According to r2SCAN with half a core hole, an O atom (neighbours Zn at 1.96 Å (which has 4 O), Zn at 2.00 Å (4 O), Zn at 2.01 Å (4 O), In at 2.37 Å (6 O)) in amorphous InZnO_x (In/Zn = 1/3) (pristine structure from quench run 6, 1 eV line broadening, absolute energy scale set by the measured peak of ZnO) (remark: not checked against measurements; a learned potential made the glass) has an O K-edge absorption intensity at the top of peak 1 of 3 (as a cross section) of 1.06 Mb, an oxygen K-edge photoabsorption cross section at peak 2 of 3 of 1.11 Mb and an O K-edge XAS peak height (absolute cross section, 3rd of 3 peaks) of 0.56 Mb.
According to LAK with a full core hole on r2SCAN geometries, an O atom (of a hydroxyl; neighbours Ga at 1.84 Å (which has 4 O), Zn at 2.00 Å (4 O); H at 0.973 Å; 0.97 Å from the defect) at interstitial H (charge +1; as a hydroxyl; nearest metals Ga at 2.5 Å, Zn at 2.6 Å, Ga at 3.2 Å, Zn at 3.3 Å and Ga at 3.3 Å) in amorphous GaZnO_x (Ga/Zn = 2/1) (broadening width 1 eV, energies corrected to reproduce the experimental peak in ZnO) (remark: not checked against measurements; a learned potential made the glass; includes a lasting rearrangement of the glass) has a maximum cross section σ_max of the sole O K-edge absorption peak of 1.43 Mb.
At the r2SCAN with half a core hole level, an O atom (neighbours Ga at 1.99 Å (which has 5 O), Ga at 2.00 Å (5 O), In at 2.22 Å (5 O), In at 2.27 Å (6 O)) in amorphous InGaZnO4 of low density (4.75 g/cm³) (defect-free, quenched sample 5, 1 eV broadening, energy scale calibrated to ZnO's measured peak) (remark: not checked against measurements; a learned potential made the glass) shows an O K-edge absorption intensity at the top of peak 1 of 3 (as a cross section) of 1.11 Mb, an oxygen K-edge photoabsorption cross section at peak 2 of 3 of 0.92 Mb and an O K-edge XAS peak height (absolute cross section, 3rd of 3 peaks) of 1.10 Mb.
According to LAK with a full core hole on r2SCAN geometries, an O atom (neighbours Zn at 1.86 Å (which has 4 O), Zn at 1.90 Å (4 O), In at 2.09 Å (5 O)) in amorphous oxide with a metal composition of In:Ga:Zn = 2:1:3 (pristine structure from quench run 3, 1 eV line broadening, absolute energy scale set by the measured peak of ZnO) (remark: not checked against measurements; a learned potential made the glass) has an O K-edge absorption intensity at the top of peak 1 of 3 (as a cross section) of 1.09 Mb, an oxygen K-edge photoabsorption cross section at peak 2 of 3 of 0.66 Mb and an O K-edge XAS peak height (absolute cross section, 3rd of 3 peaks) of 0.48 Mb.
According to r2SCAN with a full core hole, an O atom (neighbours In at 2.06 Å (which has 4 O), In at 2.06 Å (5 O), In at 2.12 Å (6 O)) in amorphous InGaO_x (In/Ga = 2/1) (pristine structure from quench run 7, 1 eV line broadening, absolute energy scale set by the measured peak of ZnO) (remark: not checked against measurements; a learned potential made the glass) has an O K-edge absorption intensity at the top of peak 1 of 4 (as a cross section) of 0.98 Mb, an oxygen K-edge photoabsorption cross section at peak 2 of 4 of 0.68 Mb, an O K-edge XAS peak height (absolute cross section, 3rd of 4 peaks) of 0.84 Mb and a photoabsorption cross-section σ at O K-edge peak 4 of 4 of 0.46 Mb.
According to r2SCAN with a full core hole, an O atom (neighbours Ga at 1.85 Å (which has 4 O), Ga at 1.90 Å (5 O), In at 2.13 Å (6 O)) in amorphous InGaO_x (In/Ga = 1/2) (pristine structure from quench run 6, 1 eV line broadening, absolute energy scale set by the measured peak of ZnO) (remark: not checked against measurements; a learned potential made the glass) has an O K-edge absorption intensity at the top of peak 1 of 3 (as a cross section) of 1.42 Mb, an oxygen K-edge photoabsorption cross section at peak 2 of 3 of 0.82 Mb and an O K-edge XAS peak height (absolute cross section, 3rd of 3 peaks) of 0.61 Mb.
At the LAK with a full core hole on r2SCAN geometries level, an O atom (neighbours Ga at 1.84 Å (which has 4 O), Ga at 1.88 Å (4 O), Ga at 1.96 Å (5 O)) in amorphous Ga-Zn oxide (Ga:Zn = 1:2) (defect-free, quenched sample 5, 1 eV broadening, energy scale calibrated to ZnO's measured peak) (remark: not checked against measurements; a learned potential made the glass) shows an O K-edge absorption intensity at the top of peak 1 of 2 (as a cross section) of 1.34 Mb and an oxygen K-edge photoabsorption cross section at peak 2 of 2 of 0.92 Mb.
At the LAK with a full core hole on r2SCAN geometries level, an O atom (of a hydroxyl; neighbours Ga at 2.11 Å (which has 6 O), In at 2.18 Å (6 O), In at 2.51 Å (6 O); H at 1.008 Å; 1.01 Å from the defect) at interstitial H (charge +1; as a hydroxyl; nearest metals Ga at 2.5 Å, In at 2.5 Å, In at 2.6 Å, Ga at 2.7 Å and In at 2.8 Å) in amorphous In-Ga-Zn oxide (In:Ga:Zn = 4:2:3) (1 eV broadening, energy scale calibrated to ZnO's measured peak) (remark: not checked against measurements; a learned potential made the glass) shows a maximum cross section σ_max of the sole O K-edge absorption peak of 1.47 Mb.
At the LAK with a full core hole on r2SCAN geometries level, an O atom (neighbours Ga at 1.83 Å (which has 5 O), Ga at 1.85 Å (5 O), In at 2.35 Å (7 O)) in amorphous oxide with a metal composition of In:Ga:Zn = 1:4:1 (pristine structure from quench run 5, 1 eV line broadening, absolute energy scale set by the measured peak of ZnO) (remark: not checked against measurements; a learned potential made the glass) shows an O K-edge absorption intensity at the top of peak 1 of 4 (as a cross section) of 0.84 Mb, an oxygen K-edge photoabsorption cross section at peak 2 of 4 of 0.95 Mb, an O K-edge XAS peak height (absolute cross section, 3rd of 4 peaks) of 0.85 Mb and a photoabsorption cross-section σ at O K-edge peak 4 of 4 of 0.38 Mb.
According to r2SCAN with a full core hole, an O atom (neighbours Zn at 1.90 Å (which has 4 O), Zn at 1.90 Å (4 O), In at 2.09 Å (6 O)) in amorphous In-Zn oxide (In:Zn = 1:5) (defect-free, quenched sample 3, 1 eV broadening, energy scale calibrated to ZnO's measured peak) (remark: not checked against measurements; a learned potential made the glass) has an O K-edge absorption intensity at the top of peak 1 of 3 (as a cross section) of 0.79 Mb, an oxygen K-edge photoabsorption cross section at peak 2 of 3 of 0.86 Mb and an O K-edge XAS peak height (absolute cross section, 3rd of 3 peaks) of 0.38 Mb.
At the r2SCAN with a full core hole level, an O atom (neighbours Ga at 1.80 Å (which has 4 O), Zn at 1.98 Å (4 O), Ga at 2.02 Å (5 O)) in amorphous GaZnO_x (Ga/Zn = 1/1) (pristine structure from quench run 6, 1 eV line broadening, absolute energy scale set by the measured peak of ZnO) (remark: not checked against measurements; a learned potential made the glass) shows an O K-edge absorption intensity at the top of peak 1 of 3 (as a cross section) of 1.02 Mb, an oxygen K-edge photoabsorption cross section at peak 2 of 3 of 0.74 Mb and an O K-edge XAS peak height (absolute cross section, 3rd of 3 peaks) of 0.66 Mb.
According to LAK with a full core hole on r2SCAN geometries, an O atom (neighbours Zn at 1.88 Å (which has 3 O), Zn at 1.99 Å (4 O), Zn at 2.14 Å (4 O), In at 2.20 Å (6 O); 3.05 Å from the defect) at an O vacancy (charge +2; the missing O was bonded to 4 Zn; nearest metals Zn at 2.0 Å, Zn at 2.1 Å, Zn at 2.3 Å, Zn at 2.5 Å and Zn at 3.5 Å) in amorphous InZnO_x (In/Zn = 1/2) (broadening width 1 eV, energies corrected to reproduce the experimental peak in ZnO) (remark: not checked against measurements; a learned potential made the glass; includes a lasting rearrangement of the glass) has an O K-edge absorption intensity at the top of peak 1 of 3 (as a cross section) of 1.08 Mb, an oxygen K-edge photoabsorption cross section at peak 2 of 3 of 0.74 Mb and an O K-edge XAS peak height (absolute cross section, 3rd of 3 peaks) of 0.37 Mb.
According to r2SCAN with half a core hole, an O atom (neighbours Ga at 1.81 Å (which has 4 O), Ga at 1.82 Å (4 O), Zn at 2.09 Å (4 O)) in amorphous GaZnO_x (Ga/Zn = 5/1) (pristine structure from quench run 8, 1 eV line broadening, absolute energy scale set by the measured peak of ZnO) (remark: not checked against measurements; a learned potential made the glass) has an O K-edge absorption intensity at the top of peak 1 of 3 (as a cross section) of 1.05 Mb, an oxygen K-edge photoabsorption cross section at peak 2 of 3 of 0.93 Mb and an O K-edge XAS peak height (absolute cross section, 3rd of 3 peaks) of 0.77 Mb.
At the r2SCAN with half a core hole level, an O atom (neighbours Ga at 1.86 Å (which has 4 O), Zn at 2.10 Å (5 O), In at 2.13 Å (6 O), In at 2.44 Å (5 O)) in amorphous oxide with a metal composition of In:Ga:Zn = 3:2:1 (pristine structure from quench run 2, 1 eV line broadening, absolute energy scale set by the measured peak of ZnO) (remark: not checked against measurements; a learned potential made the glass) shows an O K-edge absorption intensity at the top of peak 1 of 3 (as a cross section) of 1.08 Mb, an oxygen K-edge photoabsorption cross section at peak 2 of 3 of 0.87 Mb and an O K-edge XAS peak height (absolute cross section, 3rd of 3 peaks) of 1.10 Mb.
According to LAK with a full core hole on r2SCAN geometries, an O atom (neighbours Ga at 1.87 Å (which has 5 O), Ga at 1.92 Å (5 O), Ga at 2.06 Å (5 O), Ga at 2.14 Å (5 O)) in amorphous oxide with a metal composition of In:Ga:Zn = 2:3:1 (pristine structure from quench run 3, 1 eV line broadening, absolute energy scale set by the measured peak of ZnO) (remark: not checked against measurements; a learned potential made the glass) has an O K-edge absorption intensity at the top of peak 1 of 3 (as a cross section) of 1.24 Mb, an oxygen K-edge photoabsorption cross section at peak 2 of 3 of 0.92 Mb and an O K-edge XAS peak height (absolute cross section, 3rd of 3 peaks) of 0.88 Mb.
According to LAK with a full core hole on r2SCAN geometries, an O atom (neighbours Zn at 1.91 Å (which has 4 O), Zn at 1.97 Å (4 O), Zn at 1.99 Å (4 O), Zn at 2.05 Å (5 O)) in amorphous GaZnO_x (Ga/Zn = 1/5) (pristine structure from quench run 1, 1 eV line broadening, absolute energy scale set by the measured peak of ZnO) (remark: not checked against measurements; a learned potential made the glass) has an O K-edge absorption intensity at the top of peak 1 of 2 (as a cross section) of 0.84 Mb and an oxygen K-edge photoabsorption cross section at peak 2 of 2 of 1.19 Mb.
According to LAK with a full core hole on r2SCAN geometries, an O atom (neighbours Ga at 1.85 Å (which has 4 O), Ga at 1.93 Å (5 O), Ga at 1.96 Å (5 O)) in amorphous InGaO_x (In/Ga = 1/5) (pristine structure from quench run 1, 1 eV line broadening, absolute energy scale set by the measured peak of ZnO) (remark: not checked against measurements; a learned potential made the glass) has an O K-edge absorption intensity at the top of peak 1 of 3 (as a cross section) of 1.36 Mb, an oxygen K-edge photoabsorption cross section at peak 2 of 3 of 0.70 Mb and an O K-edge XAS peak height (absolute cross section, 3rd of 3 peaks) of 0.56 Mb.
At the r2SCAN with half a core hole level, an O atom (neighbours Ga at 1.95 Å (which has 4 O), Ga at 1.95 Å (4 O), In at 2.25 Å (5 O), Zn at 2.32 Å (4 O); 1.58 Å from the defect) at an O vacancy (charge +2; the missing O was bonded to 1 In, 1 Ga and 1 Zn; nearest metals Ga at 1.9 Å, Zn at 2.1 Å, In at 3.0 Å, In at 3.1 Å and In at 3.4 Å) in amorphous oxide with a metal composition of In:Ga:Zn = 1:2:1 (broadening width 1 eV, energies corrected to reproduce the experimental peak in ZnO) (remark: not checked against measurements; a learned potential made the glass; the structure isn't a minimum in HSE06; includes a lasting rearrangement of the glass) shows an O K-edge absorption intensity at the top of peak 1 of 3 (as a cross section) of 1.41 Mb, an oxygen K-edge photoabsorption cross section at peak 2 of 3 of 1.10 Mb and an O K-edge XAS peak height (absolute cross section, 3rd of 3 peaks) of 0.53 Mb.
According to LAK with a full core hole on r2SCAN geometries, an O atom (neighbours Ga at 1.83 Å (which has 4 O), Zn at 1.85 Å (3 O), Zn at 2.01 Å (4 O); 2.59 Å from the defect) at an O vacancy (charge 0; the missing O was bonded to 2 Ga and 1 Zn; nearest metals Ga at 1.5 Å, Ga at 1.6 Å, Zn at 2.4 Å, Ga at 3.3 Å and Zn at 3.5 Å) in amorphous In-Ga-Zn oxide (In:Ga:Zn = 1:3:6) (1 eV broadening, energy scale calibrated to ZnO's measured peak) (remark: not checked against measurements; a learned potential made the glass) has an O K-edge absorption intensity at the top of peak 1 of 3 (as a cross section) of 1.03 Mb, an oxygen K-edge photoabsorption cross section at peak 2 of 3 of 0.69 Mb and an O K-edge XAS peak height (absolute cross section, 3rd of 3 peaks) of 0.49 Mb.
At the r2SCAN with a full core hole level, an O atom (neighbours Zn at 1.97 Å (which has 4 O), In at 2.10 Å (5 O), Zn at 2.10 Å (4 O), In at 2.33 Å (6 O); 1.61 Å from the defect) at an O vacancy (charge +2; the missing O was bonded to 1 In and 2 Zn; nearest metals Zn at 2.0 Å, Zn at 2.1 Å, In at 2.3 Å, Zn at 3.2 Å and In at 3.6 Å) in amorphous InZnO_x (In/Zn = 5/1) (broadening width 1 eV, energies corrected to reproduce the experimental peak in ZnO) (remark: not checked against measurements; a learned potential made the glass) shows an O K-edge absorption intensity at the top of peak 1 of 2 (as a cross section) of 0.99 Mb and an oxygen K-edge photoabsorption cross section at peak 2 of 2 of 0.64 Mb.
According to r2SCAN with half a core hole, an O atom (of a hydroxyl; neighbours Ga at 1.88 Å (which has 4 O), Ga at 1.96 Å (6 O); H at 0.978 Å; 0.98 Å from the defect) at interstitial H (charge +1; as a hydroxyl; nearest metals Ga at 2.4 Å, Ga at 2.5 Å, Ga at 2.5 Å, Ga at 2.6 Å and Ga at 3.0 Å) in amorphous Ga2O3 (broadening width 1 eV, energies corrected to reproduce the experimental peak in ZnO) (remark: not checked against measurements; a learned potential made the glass) has an O K-edge absorption intensity at the top of peak 1 of 3 (as a cross section) of 1.07 Mb, an oxygen K-edge photoabsorption cross section at peak 2 of 3 of 1.22 Mb and an O K-edge XAS peak height (absolute cross section, 3rd of 3 peaks) of 1.23 Mb.
At the LAK with a full core hole on r2SCAN geometries level, the mean spectrum of 8 random O atoms in amorphous InZnO_x (In/Zn = 2/1) (pristine structure from quench run 4, 1 eV line broadening, absolute energy scale set by the measured peak of ZnO) (remark: not checked against measurements; a learned potential made the glass) shows an O K-edge absorption intensity at the top of peak 1 of 2 (as a cross section) of 1.03 Mb and an oxygen K-edge photoabsorption cross section at peak 2 of 2 of 0.70 Mb.
According to LAK with a full core hole on r2SCAN geometries, an O atom (neighbours Zn at 1.91 Å (which has 4 O), In at 2.04 Å (4 O), In at 2.11 Å (5 O); 2.33 Å from the defect) at an O vacancy (charge 0; the missing O was bonded to 2 In and 2 Zn; nearest metals Zn at 1.5 Å, In at 1.9 Å, In at 2.3 Å, Zn at 2.3 Å and Zn at 3.5 Å) in amorphous oxide with a metal composition of In:Ga:Zn = 3:1:1 (broadening width 1 eV, energies corrected to reproduce the experimental peak in ZnO) (remark: not checked against measurements; a learned potential made the glass; it may ionize in a larger cell) has an O K-edge absorption intensity at the top of peak 1 of 3 (as a cross section) of 1.00 Mb, an oxygen K-edge photoabsorption cross section at peak 2 of 3 of 0.47 Mb and an O K-edge XAS peak height (absolute cross section, 3rd of 3 peaks) of 0.42 Mb.
At the r2SCAN with a full core hole level, an O atom (neighbours Ga at 1.83 Å (which has 4 O), In at 2.13 Å (5 O), In at 2.16 Å (6 O)) in amorphous oxide with a metal composition of In:Ga:Zn = 2:1:1 (pristine structure from quench run 5, 1 eV line broadening, absolute energy scale set by the measured peak of ZnO) (remark: not checked against measurements; a learned potential made the glass) shows an O K-edge absorption intensity at the top of peak 1 of 4 (as a cross section) of 0.93 Mb, an oxygen K-edge photoabsorption cross section at peak 2 of 4 of 0.86 Mb, an O K-edge XAS peak height (absolute cross section, 3rd of 4 peaks) of 0.81 Mb and a photoabsorption cross-section σ at O K-edge peak 4 of 4 of 0.63 Mb.
According to r2SCAN with half a core hole, an O atom (neighbours Zn at 1.95 Å (which has 4 O), In at 2.07 Å (5 O), In at 2.13 Å (5 O); 3.56 Å from the defect) at an O vacancy (charge 0; the missing O was bonded to 1 In and 3 Zn; nearest metals In at 1.5 Å, Zn at 1.9 Å, Zn at 2.2 Å, Zn at 2.9 Å and Zn at 3.3 Å) in amorphous InZnO_x (In/Zn = 1/1) (broadening width 1 eV, energies corrected to reproduce the experimental peak in ZnO) (remark: not checked against measurements; a learned potential made the glass) has an O K-edge absorption intensity at the top of peak 1 of 3 (as a cross section) of 0.88 Mb, an oxygen K-edge photoabsorption cross section at peak 2 of 3 of 0.82 Mb and an O K-edge XAS peak height (absolute cross section, 3rd of 3 peaks) of 0.53 Mb.